Sc6TaVO2 (Fm-3m, cubic) by HSE -> enthalpy of formation -1.18 eV per atom
MgHg3Te4 (P-4m2) by PBEsol+D3(BJ) -> enthalpy of formation -0.22 eV per atom
LaHCl2 (R3m, rhombohedral) by r²SCAN+D3(BJ) -> enthalpy of formation -2.17 eV per atom
C2Si3 (Cm) by r²SCAN -> enthalpy of formation 0.54 eV per atom
LaPt4Zn (F-43m, cubic) by BLYP (remark: doubtful: it includes the strain energy of another functional's geometry) -> enthalpy of formation -0.81 eV per atom
SrBaNI (P-3m1) by TM -> enthalpy of formation -1.23 eV per atom
MgHgZn3Se5 (R3m, rhombohedral) by MACE-MPA-0 (machine-learned potential) -> enthalpy of formation -0.71 eV per atom
Ti2PdSi2 (P4/mbm) by HSE (remark: doubtful: it includes the strain energy of another functional's geometry) -> enthalpy of formation -0.88 eV per atom
SrSnS2 (P4/mmm) by SCAN -> enthalpy of formation -1.43 eV per atom
In2Ga3AlNP5 (Cm) by r²SCAN -> enthalpy of formation -0.42 eV per atom
Zr5TaPd2Zn4 (I4/mmm, tetragonal) by PET-MAD-S 1.6 (machine-learned potential) -> enthalpy of formation -0.33 eV per atom
MgBePN3 (Cm, monoclinic) by DFT-LDA -> enthalpy of formation -1.16 eV per atom
CaZnRuSi2 (I-4m2, tetragonal) by WC (remark: doubtful: it includes the strain energy of another functional's geometry) -> enthalpy of formation -0.46 eV per atom
NiAuIn (Imma, orthorhombic) by r²SCAN -> enthalpy of formation -0.16 eV per atom
TiPtSi (Pnma) by vdW-DF-cx (remark: doubtful: it includes the strain energy of another functional's geometry) -> enthalpy of formation -1.04 eV per atom
Zr2SSeTe2 (P3m1, trigonal) by r²SCAN (remark: doubtful: it includes the strain energy of another functional's geometry) -> enthalpy of formation -1.19 eV per atom
CdHg2Zn2Te5 (R3m, rhombohedral) by r²SCAN -> enthalpy of formation -0.39 eV per atom
ZrTi5C6 (P4/mmm, tetragonal) by r²SCAN -> enthalpy of formation -0.99 eV per atom
TaZr3C4 (Pm-3m, cubic) by r²SCAN-L -> enthalpy of formation -0.95 eV per atom
MgGeSe2 (P-3m1, trigonal) by HSE -> enthalpy of formation -0.72 eV per atom
Hf2TiTe6 (P-3m1, trigonal) by r²SCAN+D3(BJ) -> enthalpy of formation -0.92 eV per atom
Ba2SrAl2As4 (C2/m, monoclinic) by GGA-PBEsol -> enthalpy of formation -0.95 eV per atom
MgCu2SnTe3Se (Cm, monoclinic) by PET-OMat-S (machine-learned potential) -> enthalpy of formation -0.36 eV per atom
ZrVB4 (P6/mmm, hexagonal) by RPA@r²SCAN -> enthalpy of formation -0.84 eV per atom